formula	symmetry	system	functional	result
Al4N3Sb	Cm	-	SOGGA11	density of states within about 0.2 eV of the Fermi energy 0.245 states/eV per atom
HgRh2NiC	P4/mmm	-	PBEsol	density of states within about 0.2 eV of the Fermi energy 0.307 states/eV per atom; modulus of rigidity (Hill average) 87.12 GPa; Young's modulus E in the Hill approximation 232.6 GPa; elastic stiffness coefficient c11 404.2 GPa; elastic stiffness coefficient c12 154.8 GPa; elastic stiffness coefficient c13 168.4 GPa
Ta3Zr2CN4	P3m1	-	PBEsol	density of states within about 0.2 eV of the Fermi energy 0.520 states/eV per atom; modulus of rigidity (Hill average) 176.5 GPa; Young's modulus E in the Hill approximation 440.9 GPa; elastic stiffness coefficient c11 543.4 GPa; elastic stiffness coefficient c12 175.9 GPa; elastic stiffness coefficient c13 115.3 GPa
TiSnS2Se2	Pm	at 2 GPa	LDA	density of states within about 0.2 eV of the Fermi energy 0.285 states/eV per atom
NbCr2C2	R-3m	+0.75% [1-100] uniaxial strain	PBEsol	density of states within about 0.2 eV of the Fermi energy 0.915 states/eV per atom; E_strain 0.727 meV/atom; uniaxial tensile stress (negative in compression) 2.849 GPa
LaScZn2	P4/mmm	-	BEEF-vdW	density of states within about 0.2 eV of the Fermi energy 1.112 states/eV per atom; average electron speed at the Fermi level 2.549 10⁵ m/s
RhCu2Al	F-43m	-	HSE06	density of states within about 0.2 eV of the Fermi energy 0.331 states/eV per atom; average electron speed at the Fermi level 8.267 10⁵ m/s; elastic stiffness coefficient c11 157.0 GPa; elastic stiffness coefficient c12 170.7 GPa; elastic stiffness coefficient c44 98.74 GPa
BaSc2Ag3	P4/mmm	lattice fixed to that of BaY2Ag3	r2SCAN	density of states within about 0.2 eV of the Fermi energy 0.830 states/eV per atom; ħω_p (directional average) 3.572 eV; Drude plasma frequency for light polarized in the basal plane 4.089 eV; ħω_p,c 2.198 eV; orientationally averaged ρλ figure of merit 16.18 10⁻¹⁶ Ω m²; basal-plane ρλ 13.06 10⁻¹⁶ Ω m²
TaO	P4/nmm	-1.2% [001] uniaxial strain	AM05	density of states within about 0.2 eV of the Fermi energy 0.571 states/eV per atom; average electron speed at the Fermi level 4.538 10⁵ m/s; E_strain 1.608 meV/atom; uniaxial tensile stress (negative in compression) -4.252 GPa
CaAg2Ge2	I4/mmm	lattice fixed to that of CaNi2Ge2	HSE06	density of states within about 0.2 eV of the Fermi energy 0.206 states/eV per atom
TiVGe	Pmm2	-	WC	density of states within about 0.2 eV of the Fermi energy 0.734 states/eV per atom
NiCu4	I4/m	lattice fixed to that of PdCu4	r2SCAN+rVV10	density of states within about 0.2 eV of the Fermi energy 0.440 states/eV per atom
Sc2AuZn	P4/mmm	-	r2SCAN	density of states within about 0.2 eV of the Fermi energy 0.443 states/eV per atom; average electron speed at the Fermi level 4.340 10⁵ m/s; ħω_p (directional average) 3.629 eV; Drude plasma frequency for light polarized in the basal plane 2.808 eV; ħω_p,c 4.872 eV; orientationally averaged ρλ figure of merit 19.65 10⁻¹⁶ Ω m²
RhCuAl4	R-3m	-	r2SCAN+rVV10	density of states within about 0.2 eV of the Fermi energy 0.344 states/eV per atom
AuTi2As3	P-4m2	-	OFR2	density of states within about 0.2 eV of the Fermi energy 0.516 states/eV per atom
GaAl3N3As	P3m1	(0001) plane strained biaxially by -2.4%	r2SCAN	density of states within about 0.2 eV of the Fermi energy 0.164 states/eV per atom
Hf4Ru	I4/m	-	WC	density of states within about 0.2 eV of the Fermi energy 1.120 states/eV per atom
SrFeCoSi2	I-4m2	(001) biaxial strain, ε∥ = +2.25%, ε⊥ = 0	WC	density of states within about 0.2 eV of the Fermi energy 0.577 states/eV per atom
Pt3InSb	P-6m2	-	HSE06	density of states within about 0.2 eV of the Fermi energy 0.348 states/eV per atom
WMoIrCo	Pmmm	(001) plane strained biaxially by +1.2%	r2SCAN+SOC	density of states within about 0.2 eV of the Fermi energy 0.511 states/eV per atom; average electron speed at the Fermi level 6.010 10⁵ m/s; E_strain 6.558 meV/atom; mean in-plane stress σ∥ (positive = tensile) 6.304 GPa
MoCu4	R-3m	-	WC	density of states within about 0.2 eV of the Fermi energy 0.499 states/eV per atom
W5Ag	Cmmm	(001) plane strained biaxially by +2%	optB88-vdW	density of states within about 0.2 eV of the Fermi energy 0.959 states/eV per atom; E_strain 16.54 meV/atom; mean in-plane stress σ∥ (positive = tensile) 7.458 GPa
Ca2AgCd	P4/mmm	-	LDA	density of states within about 0.2 eV of the Fermi energy 0.750 states/eV per atom
LaYPtCu	Amm2	lattice fixed to that of LaYPtPd	r2SCAN+SOC	density of states within about 0.2 eV of the Fermi energy 0.740 states/eV per atom; average electron speed at the Fermi level 3.906 10⁵ m/s
YRhPdIn	F-43m	-	LDA	density of states within about 0.2 eV of the Fermi energy 0.663 states/eV per atom; average electron speed at the Fermi level 4.836 10⁵ m/s
KSmSe2	R-3m	-	r2SCAN	density of states within about 0.2 eV of the Fermi energy 1.261 states/eV per atom; average electron speed at the Fermi level 0.481 10⁵ m/s; electron spin polarization in an energy window around EF 99.38 %; maximum local spin moment 5.276 μ_B
CdCuTeF	P4/nmm	-	WC	density of states within about 0.2 eV of the Fermi energy 0.277 states/eV per atom
ZrWGe2Si2	P4mm	-	revTPSS	density of states within about 0.2 eV of the Fermi energy 0.292 states/eV per atom
WNb2Mo5	I4/mmm	-	r2SCAN+SOC	density of states within about 0.2 eV of the Fermi energy 0.452 states/eV per atom
ZrTi2O	Cmmm	-	HSE06	density of states within about 0.2 eV of the Fermi energy 0.418 states/eV per atom; average electron speed at the Fermi level 3.922 10⁵ m/s
MoB3	R-3m	(0001) plane strained biaxially by +2.4%	r2SCAN	density of states within about 0.2 eV of the Fermi energy 0.116 states/eV per atom; E_strain 19.40 meV/atom; mean in-plane stress σ∥ (positive = tensile) 13.69 GPa
SrSn5	P6/mmm	lattice fixed to that of SrIn5	HSE06	density of states within about 0.2 eV of the Fermi energy 0.369 states/eV per atom